{"formula": "interstitial H near the interface of nitrided SiO2 on Si(110)", "case": "0.5 Å into the amorphous SiO2 from interface 1, bonded to 1 N at charge +1, bonded to 1 Si at charge -1", "xc": "HISS", "remark": "one site in one model; shallow levels aren't counted", "most stable charge state over the full Si bandgap [e]": 1}
{"formula": "near-interfacial V_Si center in a HfSiO4-on-Si(001) stack", "case": "0.4 Å into the Si from interface 1, the upper (001) face of Si against HfSiO4, at a site bonded to 2 O + 2 Si", "xc": "DFT-r2SCAN", "remark": "one site in one model; shallow levels aren't counted; includes a wider rearrangement of the stack", "most stable charge state over the full Si bandgap [e]": 0.00}